r2SCAN run on Ho2SbO2 (space group I4/mmm) finished: N(EF) with SOC = 0.12 per eV per atom